Simulation summary

Sc₃AlO₆ (space group No. 148)
functional: DFT-HSE06
net spin moment: 0.00 μ_B/atom

Ca5SiO4(PO4)2 (space group P212121)
functional: DFT-r2SCAN
net spin moment: 0.00 μ_B/atom